Calculated properties

At the HSEsol level, tetragonal ordered Si0.5Ge0.5O2 (#82) (shear strain of +5.4% between the [100] and [001] directions) shows an effective mass of electrons of 0.53 m_e.
According to DFT-r2SCAN, rhombohedral ScCdPS (#160) has an effective mass of electrons of 0.27 m_e.
At the DFT-PBEsol level, CsIrS2 (P63/mmc) shows an effective mass of electrons of 0.38 m_e.
At the DFT-PBEsol level, rhombohedral Ca3SeO6 (#148) shows an effective mass of electrons of 0.67 m_e.